DFT results

At the r2SCAN+D3(BJ) level, gray As (R-3m) (-1.2% biaxial strain in the (0001) plane) shows an elastic strain energy of 2.707 meV per atom and a mean in-plane normal stress in the tension-positive convention of -1.470 GPa.

According to DFT-PBEsol, Bi2Te3 (Fdd2) (biaxially strained by +1% in the (100) plane) has an elastic strain energy of 0.720 meV per atom and a mean in-plane normal stress in the tension-positive convention of 0.341 GPa.

According to PET-OMat-S (machine-learned potential), Rh4Co5Ni (P-6m2) (under uniaxial strain of +1% in the [11-20] direction) has an elastic strain energy of 1.060 meV per atom and a stress along the uniaxial loading direction (positive for tension) of 2.714 GPa.

According to DFT (r2SCAN), W4MoN5 (P-6m2) (-1.5% biaxial strain in the (11-20) plane) (remark: doubtful) has an elastic strain energy of 12.30 meV per atom.

According to PET-OMat-S (machine-learned potential), Ag3LaGa2O6 (C2/m) (under uniaxial strain of +2% in the [100] direction, other dimensions fixed) has an elastic strain energy of 2.811 meV per atom and a stress along the uniaxial loading direction (positive for tension) of 3.032 GPa.

According to DFT (r2SCAN), YIr2In (P6_3/mmc) (under uniaxial strain of +3% in the [1-100] direction) has an elastic strain energy of 6.289 meV per atom and a stress along the uniaxial loading direction (positive for tension) of 3.180 GPa.

At the SevenNet-l3i5+D3(BJ) (machine-learned potential) level, GaAlPAs (Pmm2) (+2.25% biaxial strain in the (100) plane, other dimensions held) shows an elastic strain energy of 11.98 meV per atom and a mean in-plane normal stress in the tension-positive convention of 3.795 GPa.

According to r2SCAN+D3(BJ), Hg2SO4 (P2/c) (+2.4% equibiaxial strain in (001), other strain components zero) has an elastic strain energy of 6.015 meV per atom and a mean in-plane normal stress in the tension-positive convention of 2.719 GPa.

At the r2SCAN+D3(BJ) level, face-centered cubic Au (under uniaxial strain of -2.4% in the [110] direction) (remark: doubtful: the k-mesh, or the interpolation on it, may be too coarse) shows an elastic strain energy of 0.968 meV per atom and a stress along the uniaxial loading direction (positive for tension) of -2.902 GPa.

At the SevenNet-l3i5 (machine-learned potential) level, Au3Cu (Pmmn) (biaxially strained by -0.8% in the (001) plane) shows an elastic strain energy of 0.770 meV per atom and a mean in-plane normal stress in the tension-positive convention of -0.939 GPa.

At the SevenNet-0 (machine-learned potential) level, RuBi2O6 (C2/m) (biaxially strained by +0.8% in the (100) plane) shows an elastic strain energy of 0.960 meV per atom and a mean in-plane normal stress in the tension-positive convention of 1.373 GPa.

At the MACE-MPA-0 (machine-learned potential) level, Ba3SrCu4O8 (Cm) (biaxially strained by +2% in the (010) plane) shows an elastic strain energy of 6.369 meV per atom and a mean in-plane normal stress in the tension-positive convention of 2.979 GPa.

At the rev-vdW-DF2 level, InSiS3 (P-31m) (under uniaxial strain of +2% in the [1-100] direction) shows an elastic strain energy of 2.593 meV per atom and a stress along the uniaxial loading direction (positive for tension) of 1.889 GPa.

At the GFN1-xTB (tight binding) level, InGa3BP5 (R3m) (biaxially strained by -1.5% in the (11-20) plane) shows an elastic strain energy of 4.348 meV per atom and a mean in-plane normal stress in the tension-positive convention of -2.254 GPa.

At the CHGNet 0.3.0 (machine-learned potential) level, Ir5Au (Cmmm) (biaxially strained by -1% in the (100) plane) shows an elastic strain energy of 1.632 meV per atom and a mean in-plane normal stress in the tension-positive convention of -1.740 GPa.

According to CHGNet 0.3.0 (machine-learned potential), NbW6Al (P4/mmm) (biaxially strained by +1.6% in the (001) plane) has an elastic strain energy of 3.346 meV per atom and a mean in-plane normal stress in the tension-positive convention of 2.049 GPa.

At the BEEF-vdW level, W2TiMoS8 (P3m1) (biaxially strained by -1.6% in the (0001) plane) shows an elastic strain energy of 8.005 meV per atom and a mean in-plane normal stress in the tension-positive convention of -4.002 GPa.

At the PET-OMat-S (machine-learned potential) level, CsVAs2O7 (C2) (biaxially strained by +4.5% in the (010) plane) shows an elastic strain energy of 12.60 meV per atom and a mean in-plane normal stress in the tension-positive convention of 2.186 GPa.

According to PET-OMAD-S (machine-learned potential), PdSn4 (Ccce) (biaxially strained by +1% in the (001) plane) has an elastic strain energy of 1.416 meV per atom and a mean in-plane normal stress in the tension-positive convention of 0.934 GPa.

According to PET-OMAD-S (machine-learned potential), Ir2NiCu2Al5 (Cm) (biaxially strained by -3% in the (010) plane) has an elastic strain energy of 24.05 meV per atom and a mean in-plane normal stress in the tension-positive convention of -9.797 GPa.

At the DFT (r2SCAN) level, InGaPAs (Cm) (under uniaxial strain of +2% in the [001] direction) shows an elastic strain energy of 3.020 meV per atom and a stress along the uniaxial loading direction (positive for tension) of 2.011 GPa.

At the MACE-MPA-0 (machine-learned potential) level, Zr5NiZn4 (P4/mmm) (biaxially strained by +1.6% in the (001) plane) shows an elastic strain energy of 2.894 meV per atom and a mean in-plane normal stress in the tension-positive convention of 1.607 GPa.

According to PET-OMat-S+D3(BJ) (machine-learned potential), La2O3 (Pnma) (biaxially strained by +1% in the (100) plane) has an elastic strain energy of 1.740 meV per atom and a mean in-plane normal stress in the tension-positive convention of 1.795 GPa.

According to CHGNet 0.3.0 (machine-learned potential), UOsGa5 (P4/mmm) (+3% equibiaxial strain in (100), other strain components zero) has an elastic strain energy of 17.43 meV per atom and a mean in-plane normal stress in the tension-positive convention of 4.908 GPa.